Calculated properties

CaSb2F8 (space group C2/m), (20-1) surface, ending in F over F by r2SCAN+rVV10 → surface LUMO depth below the bulk conduction band minimum 0.10 eV, average surface stress (f_xx + f_yy)/2 (positive in tension) 0.9 N/m
(100) monoclinic MnSb2S4 surface, outermost layer Sb, subsurface 2 S by r2SCAN+rVV10 → surface LUMO depth below the bulk conduction band minimum 0.80 eV, average surface stress (f_xx + f_yy)/2 (positive in tension) 0.6 N/m
(001) potassium monophosphide surface (space group P2_12_12_1), outermost layer K, subsurface P by r2SCAN+rVV10 (remark: The ionisation energy lies outside the usual range, so it may be wrong) → surface LUMO depth below the bulk conduction band minimum 0.55 eV, average surface stress (f_xx + f_yy)/2 (positive in tension) 0.2 N/m
(112) Al2SbAs surface (space group P-4m2), outermost layer Al, subsurface AlSbAs by r2SCAN+rVV10 → surface LUMO depth below the bulk conduction band minimum 0.16 eV, average surface stress (f_xx + f_yy)/2 (positive in tension) 0.7 N/m
(011) Ba2InGaO5 surface (space group Imma), outermost layer half a layer of In, subsurface O by r²SCAN → surface LUMO depth below the bulk conduction band minimum 0.66 eV, average surface stress (f_xx + f_yy)/2 (positive in tension) 0.0 N/m
(110) calcia surface, outermost layer half a layer of CaO, subsurface CaO by r²SCAN → surface LUMO depth below the bulk conduction band minimum 0.73 eV, average surface stress (f_xx + f_yy)/2 (positive in tension) 0.7 N/m
Ba2Ni3O8 (space group C2/m), (110) surface, ending in O over O and Ba by r2SCAN+U → surface LUMO depth below the bulk conduction band minimum 0.36 eV, average surface stress (f_xx + f_yy)/2 (positive in tension) 1.4 N/m
(10-11) hexagonal holmium(III) hydroxide surface, outermost layer half a layer of H, subsurface O, half a layer of H and O by r²SCAN (remark: 4f levels left out) → surface LUMO depth below the bulk conduction band minimum 0.16 eV, average surface stress (f_xx + f_yy)/2 (positive in tension) 1.8 N/m
(010) NiMnSc2O6 surface (space group P2_1/c), outermost layer O, subsurface O and Sc by r2SCAN+U → surface LUMO depth below the bulk conduction band minimum 0.70 eV, average surface stress (f_xx + f_yy)/2 (positive in tension) 1.0 N/m
(100) Sr7GeN6 surface (space group Pbcn), outermost layer Sr, subsurface Sr and N by r²SCAN → surface LUMO depth below the bulk conduction band minimum 1.03 eV, average surface stress (f_xx + f_yy)/2 (positive in tension) 0.1 N/m
Be2C (space group Fm-3m), (110) surface, ending in Be2C over Be2C by r²SCAN → surface LUMO depth below the bulk conduction band minimum 0.29 eV, average surface stress (f_xx + f_yy)/2 (positive in tension) 1.7 N/m
(100) FeB4O7 surface (space group P2_1/m), outermost layer BO, subsurface 3 O by r2SCAN+U → surface LUMO depth below the bulk conduction band minimum 0.77 eV, average surface stress (f_xx + f_yy)/2 (positive in tension) 1.8 N/m
(331) alpha-lithia surface, outermost layer Li, subsurface O by r²SCAN → surface LUMO depth below the bulk conduction band minimum 1.95 eV, average surface stress (f_xx + f_yy)/2 (positive in tension) 0.8 N/m
Ba4WN4Cl2 (space group P21/m), (100) surface, ending in half a plane of Ba over N by r2SCAN+rVV10 → surface LUMO depth below the bulk conduction band minimum 0.51 eV, average surface stress (f_xx + f_yy)/2 (positive in tension) 0.6 N/m
(101) BaLa2PtO5 surface (space group P4/mbm), outermost layer La, subsurface 2 O by r²SCAN → surface LUMO depth below the bulk conduction band minimum 1.47 eV, average surface stress (f_xx + f_yy)/2 (positive in tension) 1.4 N/m
(010) antimony(III) oxychloride surface (space group P2_1/c), outermost layer Sb, subsurface O by r²SCAN → surface LUMO depth below the bulk conduction band minimum 0.26 eV, average surface stress (f_xx + f_yy)/2 (positive in tension) 0.2 N/m